Calculated properties

Crystal & Space group & System & Method & Computed smallest direct gap [eV] & experiment \\
\hline
(100) silver indium sulfide surface & No. 31 & 6.2 Å film & PBEsol+D3(BJ) & 1.309 & bulk AgInS2 (chalcopyrite, I-42d): band gap 1.9 eV (direct, at unspecified low temperature, electroreflectance) \\
(11$\bar{2}$0) Zn$_3$HgS$_4$ surface & No. 156 & 3.9 Å film & HISS & 3.821 & - \\
(110) cesium hexachloroselenate surface & No. 225 & 14.5 Å film & MS0 & 3.111 & - \\
Rb$_2$Te$_5$ & No. 12 & - & evGW0@r2SCAN & 1.623 & - \\
Ba2InO3Br & P4/nmm & (100) surface, 10.6 Å film & LDA & 1.370 & - \\
(100) BaRbBr$_3$ surface & No. 59 & 7.3 Å film & HSE12s & 4.913 & - \\
(010) GaAgSTe surface & No. 9 & 8.4 Å film & HISS & 2.679 & - \\
ThCs$_2$I$_6$ & No. 164 & - & r2SCAN+D4 & 3.441 & - \\